DFT results

Formula	Symmetry	Case	Method	Remark	Result
CeIr2Sn2	P4/nmm	(100) surface, 4.4 Å film	HISS	-	net spin moment 0.22 Bohr magnetons per atom
MnFe$_{2}$CoNi$_{2}$	P4mm	-	PBEsol	-	polycrystalline shear wave velocity 3.722 km s⁻¹; elastic-constant Debye temperature T$_{D}$ 563.4 K
ditin trioxide (Sn$_{2}$O$_{3}$)	-	two-dimensional crystal	WC	-	conduction band minimum below the vacuum level 3.34 eV
lithium azide (LiN$_{3}$)	R-3m	substitutional O on the N site (ON) (1-fold site), sublattice concentration 1/24	r2SCAN	-	net μ$_{spin}$ per cell 1 Bohr magnetons
LaAlGe	P-6m2	neutral La vacancy, 24-atom cell, from the pure elements	MACE-MPA-0 (machine-learned potential)	-	defect formation energy 3.30 eV
ZrMoSi	Pnma	(010) surface, 3.5 Å film	mBEEF	doubtful: it includes the strain energy of another functional's geometry	E$_{surf}$ 2.29 J m⁻²
Ca$_{2}$AlF$_{8}$	-	(100) slab, slab thickness of about 13 Å, surface indexed in the ordered cell	PBEsol	-	electron work function 7.51 eV
(110) Tl$_{4}$ZrTe$_{4}$ surface	C2/m	8.1-Å-thick slab	LDA	-	E$_{vac}$ − E$_{VBM}$ 4.68 eV
Ba$_{2}$Sr$_{2}$Ge$_{2}$AsSe$_{7}$	P1	dopants on mutually distant sites	SevenNet-l3i5 (machine-learned potential)	-	pair interaction energy E$_{int}$ (negative values indicate attraction) -0.184 eV
ZrCo$_{6}$Si$_{6}$	P6/mmm	-	MACE-MPA-0 (machine-learned potential)	-	cell volume per atom 12.1 Å^3/atom
CuAu-ordered copper indium disulfide	-	substitutional Co on the In site (CoIn), sublattice concentration 1/8	PBEsol	doubtful: the moment doesn't fit the electron count, so bands are partly filled on this k-mesh	net μ$_{spin}$ per cell 2.889 Bohr magnetons; maximum site-projected spin moment 1.945 Bohr magnetons
titanium monosulphide (TiS)	P-6m2	substitutional W on the Ti site (WTi), sublattice concentration 1/18	optB88-vdW	-	density of states within about 0.4 eV of the Fermi energy 0.400 states/eV per atom